First-principles data

According to TM, L12 ZnPt3 (space group Pm-3m) (remark: doubtful) has a density of states within about 0.2 eV of the Fermi level of 0.887 states/eV per atom and a mean Fermi velocity of 4.116 10⁵ m/s. At the DFT (PBEsol) level, In5As2Sb3 (space group Imm2) shows a bulk modulus of 47 GPa. According to DFT (r2SCAN), CaYZn (space group I4mm) has a resistivity from phonons at 300 K (in the basal plane) of 59.02 μΩ cm, a resistivity from phonons at 300 K (along c) of 51.52 μΩ cm, an electron-phonon coupling constant λ of 0.375 and an electrons' mean free path at 300 K of 3.780 nm. At the DFT (r2SCAN) level, TiMo2Sb (space group P42/mmc) shows a resistivity from phonons at 300 K (in the basal plane) of 22.19 μΩ cm, a resistivity from phonons at 300 K (along c) of 54.32 μΩ cm, an electron-phonon coupling constant λ of 0.480 and an electrons' mean free path at 300 K of 4.849 nm. According to MACE-MPA-0 (machine-learned potential), Mg2OS (space group I-42d) has a highest zone-centre vibration of the computed cell of 406.2 cm⁻¹. According to DFT (r2SCAN), CaSi2 (calcium disilicide) (space group P4332) has a shear modulus (Hill average) of 26.15 GPa, a Young's modulus (Hill average) of 69.69 GPa, an elastic constant C11 of 86.37 GPa, an elastic constant C12 of 61.03 GPa, an elastic constant C44 of 42.29 GPa and a Poisson's ratio (Hill average) of 0.333. At the DFT (PBEsol) level, In3GaSb4 (space group I-42m) shows a bulk modulus of 45 GPa. According to DFT (PBEsol), Zr2NbC2N (space group P-3m1) has a density of states within about 0.2 eV of the Fermi level of 0.266 states/eV per atom, a shear modulus (Hill average) of 187.5 GPa, a Young's modulus (Hill average) of 457.1 GPa, an elastic constant C11 of 507.7 GPa, an elastic constant C12 of 128.9 GPa and an elastic constant C13 of 170.4 GPa. At the DFT (r2SCAN) level, CaAl2La (space group Fm-3m) shows a volume of 26.7 Å³/atom. At the HSE06+D3(BJ) level, CdSbO2F (space group P21/m) ((100)-plane biaxial strain: +1%, cell clamped out of plane) shows a calculated smallest direct gap of 3.216 eV, an energy relative to the unstrained cell of 1.856 meV/atom and a mean in-plane stress, positive in tension of 1.927 GPa. At the MACE-MPA-0 (machine-learned potential) level, CdAgPO4 (space group I-4) shows a formation energy of -1.68 eV/atom. At the TPSSh level, Tl2ZrF6 (space group P-3m1) shows a calculated smallest direct gap of 5.967 eV. According to PET-OMAD-S (machine-learned potential), NbV2Ga3 (space group C2/m) has a formation energy of -0.24 eV/atom. At the PET-OMAD-S (machine-learned potential) level, YC (space group R-3m) (on the lattice of YB) shows a lowest optical phonon at the zone centre (negative if imaginary) of -678.1 cm⁻¹. According to r²SCAN+D3(BJ), V4IBr7 (space group P3m1) (remark: not the ground state) has a magnetic moment of 1.00 μB/atom. At the DFT (PBEsol) level, SnGe7C4 (space group P3m1) (uniaxial [11-20] strain of -0.5%) shows a density of states within about 0.4 eV of the Fermi level of 0.172 states/eV per atom, an energy relative to the unstrained cell of 0.238 meV/atom and a uniaxial stress, positive in tension of -0.905 GPa.